transition-state theory on optB88-vdW//r2SCAN+rVV10 run on dried amorphous SiO2, with strained, exposed Si and 1.4 free OH per nm², bis(ethylcyclopentadienyl)ruthenium adsorbed on a full inhibitor layer of (dimethylamino)trimethylsilane (bound by SiMe3(NMe2) → SiC3H9* + C2H6N*; 0.7 per nm²), 1.45 nm² cell, gas at 10 Pa (remark: not checked against measurements; one patch of a glass that a learned potential made; the slab has a lower form; with estimated vibrations) finished: log10 of the fractional coverage of physisorbed or chemisorbed intact molecules in equilibrium with the gas at 250 °C, not counting reactions = -2.2
r2SCAN+rVV10 run on non-crystalline Al₂O₃ with 7.2 surface OH groups per square nanometer, bis(tert-butylimido)bis(dimethylamido)molybdenum adsorbed on a full inhibitor layer of acetic acid (bound by AcOH + OH* → C2H3O2* + H2O; 5.4 per nm²), less one molecule per cell,, simulation cell cross-section 1.11 nm² (remark: not checked against measurements; crowded by its periodic images; one patch of a glass that a learned potential made; the reference layer relaxed to a lower form; the slab has a lower form) finished: molecular E_ads, negative for exothermic adsorption = -1.13 eV
transition-state theory on optB88-vdW//r2SCAN+rVV10 run on bare Ru(0001) surface, reaction C4H11O3Si* + H2 → Si(nBu)(OH)3 + H* at a full inhibitor layer of butyltrihydroxysilane (bound by Si(nBu)(OH)3 → SiC4H11O3* + ½ H2; 5.1 per nm²), lateral cell area 1.57 nm², under 10 Pa of gas (remark: r2SCAN+rVV10 missed its lab check on layers' densities and losses; other bonds change too) finished: log10 of the net rate per site in s⁻¹ at 150 °C, for this reaction in the absence of competing ones = -9.7, log10 of the net rate per site in s⁻¹ at 250 °C, for this reaction in the absence of competing ones = -5.5, log10 of the net rate per site in s⁻¹ at 350 °C, for this reaction in the absence of competing ones = -3.0, log10 of the net rate per site in s⁻¹ at 450 °C, for this reaction in the absence of competing ones = -2.1
transition-state theory on r2SCAN+rVV10 run on a-Si₃N₄ surface bearing 4.3 NH₂ groups and 4.3 NH groups per nm², reaction [C4H10O3Si]H* + Ru(EtCp)2 → [C4H10O3Si]Ru(EtCp)* + EtCpH (Ru(EtCp)2 = bis(ethylcyclopentadienyl)ruthenium) at a full inhibitor layer of butyltrihydroxysilane (bound by Si(nBu)(OH)3 + NH2* → SiC4H11O3* + NH3; 3.4 per nm²), lateral cell area 1.16 nm², under 10 Pa of gas (remark: not checked against measurements; its edge-sharing tetrahedra may be unusually reactive; one patch of a glass that a learned potential made; the slab has a lower form; with estimated vibrations) finished: log10 A (s⁻¹) for desorption of the gaseous product at 250 °C = 18.6
r2SCAN+rVV10 run on bare TiN(100) slab, reaction MoCl5 → MoCl4* + Cl* at a full inhibitor layer of isopropanol (bound by iPrOH → C3H7O* + ½ H2; 5.0 per nm²), simulation cell cross-section 1.78 nm² (remark: not checked against measurements; from a constrained structure, not a true saddle; the adsorbed precursor is ionized, so this holds only at about one per cell) finished: activation energy from the adsorbed state = 0.17 eV
transition-state theory on r2SCAN+rVV10 run on bare W(110), W(CO)6 adsorbed on a full inhibitor layer of (dimethylamino)trimethylsilane (bound by SiMe3(NMe2) → SiC5H14N* + ½ H2; 2.0 per nm²), 1.48 nm² cell, gas at 10 Pa (remark: not checked against measurements; with estimated vibrations) finished: log10 of the fractional coverage of physisorbed or chemisorbed intact molecules in equilibrium with the gas at 250 °C, not counting reactions = -8.9
r2SCAN+rVV10 run on bare cubic TaN(100), distorted, inhibitor layer of ethanol (bound by EtOH → C2H5O* + ½ H2), 1.54 nm² cell, 0.6 molecules per nm² (remark: its electronic state is in doubt) finished: work function Φ = 3.17 eV
transition-state theory on rev-vdW-DF2//r2SCAN+rVV10 run on bare Cu(111) surface, RuO4 adsorbed on a full inhibitor layer of isopropanol (bound by iPrOH → C3H7O* + ½ H2; 3.4 per nm²), less one molecule per cell,, lateral cell area 1.48 nm², under 10 Pa of gas (remark: not checked against measurements; the inhibitors move aside, over an unknown barrier; with estimated vibrations) finished: log10 of the fractional coverage of physisorbed or chemisorbed intact molecules in equilibrium with the gas at 250 °C, not counting reactions = 0.0
HSE06-D3(BJ)//r2SCAN+rVV10 run on non-crystalline HfO₂ with 6.7 surface OH groups per square nanometer, reaction [C2H3O2]* + HfCpCl3 → Cl* + [C2H3O2]Hf(C5H5)Cl2* (HfCpCl3 = trichloro(cyclopentadienyl)hafnium) at a full inhibitor layer of acetic acid (bound by AcOH + OH* → C2H3O2* + H2O; 6.7 per nm²), less one molecule per cell,, simulation cell cross-section 1.19 nm² (remark: not checked against measurements; one patch of a glass that a learned potential made; other bonds change too) finished: ΔEr for forming the adsorbed products from the non-interacting reactants = -0.34 eV
r2SCAN+rVV10 run on bare NiAl(110), reaction Ru(EtCp)2 → C14H17Ru* + H* (by C-H scission; Ru(EtCp)2 = bis(ethylcyclopentadienyl)ruthenium) at a full inhibitor layer of butanethiol (bound by BuSH → C4H9S* + ½ H2; 6.5 per nm²), less one molecule per cell,, 0.92 nm² cell (remark: the reference layer relaxed to a lower form) finished: interatomic distance between the reacting carbon and hydrogen atoms at the transition state = 1.86 Å, interatomic distance between the reacting hydrogen and aluminum atoms at the transition state = 1.92 Å, interatomic distance between the reacting carbon and aluminum atoms at the transition state = 2.64 Å
r2SCAN+rVV10 run on non-crystalline Ta₂O₅ with 4.7 surface OH groups per square nanometer, reaction Mo(MeCp)(CO)2(NO) → Mo(MeCp)(CO)(NO)* + CO (Mo(MeCp)(CO)2(NO) = dicarbonyl(methylcyclopentadienyl)(nitrosyl)molybdenum), simulation cell cross-section 1.27 nm² (remark: not checked against measurements; one patch of a glass that a learned potential made; other bonds change too; the slab has a lower form) finished: ΔEr for forming the adsorbed products from the non-interacting reactants = -0.18 eV, overall energy change of reaction from isolated reactants to isolated products = 0.04 eV, gaseous product desorption energy = 0.22 eV
transition-state theory on HSE06-D3(BJ)//r2SCAN+rVV10 run on amorphous MoO3 with 4.1 OH per nm² (a model of molybdenum's native oxide), reaction [C5H4N]H* + MoO2Cl2 → [C5H4N]MoO2Cl* + HCl at a full inhibitor layer of pyridine (bound by pyridine → C5H4N* + H*; 2.0 per nm²), 1.46 nm² cell, gas at 10 Pa (remark: not checked against measurements; a structure isn't fully relaxed; from a constrained structure, not a true saddle; its electronic state is in doubt; one patch of a glass that a learned potential made; with estimated vibrations) finished: decadic logarithm of the rate coefficient in s⁻¹ for reaction out of the adsorbed state at 400 °C = 3.6
r2SCAN+rVV10 run on non-crystalline InGaZnO₄ with 6.9 surface OH groups per square nanometer, reaction O-H* + Hf(NEtMe)4 → O-Hf(NEtMe)3* + HNEtMe (Hf(NEtMe)4 = tetrakis(ethylmethylamido)hafnium), simulation cell cross-section 2.33 nm² (remark: one patch of a glass that a learned potential made; other bonds change too; the slab has a lower form) finished: r(Hf–O) for the bond formed, product structure = 2.00 Å
transition-state theory on r2SCAN+rVV10 run on Si(100)-(2×1), with one H on each dimer atom, reaction [C4H9O3P]H* + Ru(EtCp)2 → [C4H9O3P]Ru(EtCp)* + EtCpH (Ru(EtCp)2 = bis(ethylcyclopentadienyl)ruthenium) at a full inhibitor layer of butylphosphonic acid (bound by BuPO3H2 + H* → PC4H10O3* + H2; 5.1 per nm²), less one molecule per cell,, 1.18 nm² cell, gas at 10 Pa (remark: not checked against measurements; with estimated vibrations) finished: log10 A (s⁻¹) for desorption of the gaseous product at 250 °C = 20.5, log10 of the desorption rate constant of the gaseous product in s⁻¹ at 250 °C = 10.5
rev-vdW-DF2//r2SCAN+rVV10 run on bare Mo(110) surface, inhibitor layer of iodoethane (bound by EtI → C2H5* + I*), simulation cell cross-section 1.54 nm² (remark: r2SCAN+rVV10 missed its lab check on layers' densities and losses) finished: incremental reaction energy per molecule from 0 to 0.7 molecules per nm² = -3.59 eV
rev-vdW-DF2//r2SCAN+rVV10 run on hydroxylated wurtzite ZnO(0001) (5.6 bridging OH/nm²), MoO2Cl2 adsorbed on a full inhibitor layer of aniline (bound by aniline + OH* → C6H6N* + H2O; 4.9 per nm²), less one molecule per cell,, simulation cell cross-section 1.44 nm² (remark: not checked against measurements; includes a rearrangement of the surface; the polar slab has an unscreened field) finished: molecular E_ads, negative for exothermic adsorption = -0.30 eV
transition-state theory on ωB97M-V//r2SCAN+rVV10 run on amorphous WO3 with 4.1 OH per nm² (a model of tungsten's native oxide), carrying the product of O-H* + Ru(dmbd)(CO)3 → O-Ru(CO)3(dmbd·H)*, reaction Ru(CO)3(dmbd·H)* + H2 → Ru(CO)2(dmbd·H)(H2)* + CO, lateral cell area 1.46 nm², under 10 Pa of gas (remark: not checked against measurements; one patch of a glass that a learned potential made; the ligand could probably leave far faster unaided; the saddle may be that of another motion; with estimated vibrations) finished: kB T² d ln k/dT for the reaction from the adsorbed state at 250 °C = 1.25 eV, decadic logarithm of the rate coefficient in s⁻¹ for reaction out of the adsorbed state at 250 °C = 2.4, log10(k_−1/s⁻¹) for the reverse step at 250 °C = 7.8, log10 of the fraction of impinging molecules that react at 250 °C = -10.5
rev-vdW-DF2//r2SCAN+rVV10 run on bare Ir(111) surface, full inhibitor layer of butanethiol (bound by BuSH → C4H9S* + ½ H2), grafting density 5.7 molecules/nm², 1.59 nm² simulation cell (remark: r2SCAN+rVV10 missed its lab check on layers' densities and losses) finished: mean reaction energy, ΔE_rxn, per molecule = -1.61 eV